Simulation summary

We ran PBEsol on HSE06 geometries on interstitial H in θ-Al2O3 (space group C2/m) (charge 0, spin 1/2, about Cs symmetry, nucleus: Al with 6 O at 1.85 to 2.01 Å, 4.01 Å from the atom with the most spin, mean of 2 alike) (remark: this charge is never the stable one) and found that its ²⁷Al quadrupolar coupling constant is 2.97 MHz and its atomic spin population (Voronoi partitioning) is 0.006 electrons.

We ran PBEsol on HSE06 geometries on Cl on N's site in wurtzite AlN (space group P63mc) (charge +1, spin 1/2, about Cs symmetry, nucleus: Al with 4 N at 1.85 to 1.92 Å, 4.84 Å from the atom with the most spin) and found that its ²⁷Al quadrupolar coupling constant is 3.14 MHz and its atomic spin population (Voronoi partitioning) is 0.011 electrons.